First-principles data

ordered YSc₀.₅Al₀.₅N₂ in I4/mmm, tetragonal
functional: HSE06
remark: doubtful: it includes the strain energy of another functional's geometry
mixing enthalpy with respect to P4/mmm YScN₂ and P4/mmm YAlN₂: 4.466 meV/atom